Task: estimate the HSE06 ΔSCF on r2SCAN+rVV10 geometries result for a surface Ga atom (bonded to 3 O, and to N of the adsorbate; 0.1 Å below the adsorbate-free surface's top heavy atom) beside intact adsorbed aniline on pristine (010) facet of β-phase Ga2O3 (coverage 0.73 per nm²) (remark: its lab check passed, but had no case like this; the surface is metastable, as it has a lower form; its calibration, in a metal, may not carry over).
Answer: binding energy E_b of the gallium 2p3/2 level with respect to the vacuum level of the surface without adsorbates (calibrated to one measured line) 1123.06 eV

Q: What does PBEsol ΔSCF on r2SCAN+rVV10 geometries give for a surface Ga atom (bonded to 3 As, and to N of the adsorbate; 0.3 Å below the adsorbate-free surface's top heavy atom; one of 2 alike) beside intact adsorbed Ti(NMe2)4 on clean GaAs(110) (coverage 0.74 per nm²) (remark: its lab check passed, but had no case like this; its calibration, in a metal, may not carry over)?
A: The binding energy E_b of the gallium 2p3/2 level with respect to the vacuum level of the surface without adsorbates (calibrated to one measured line) is 1121.57 eV.

Task: estimate the r2SCAN ΔSCF on r2SCAN+rVV10 geometries result for a surface Ga atom (bonded to 3 N, and to C of the adsorbate; 0.1 Å above the adsorbate-free surface's top heavy atom; one of 2 alike) beside reacted AlEt3 (split into C2H5Al (on Ga and N) and 2 × C2H5 (on Ga)) on clean GaN(10-10) (coverage 1.01 per nm²) (remark: its lab check passed, but had no case like this; its calibration, in a metal, may not carry over; other products may be lower).
Answer: binding energy E_b of the gallium 2p3/2 level with respect to the vacuum level of the surface without adsorbates (calibrated to one measured line) 1121.54 eV